Calculated properties

Formula & Space group & Functional & Mean distance from Si to its 4 nearest neighbours [Å] & Mean distance from Sn to its 4 nearest neighbours [Å] \\
\hline
monoclinic Ge9SnSi2 & Cm, no. 8 & DFT-LDA & 2.387 & 2.586 \\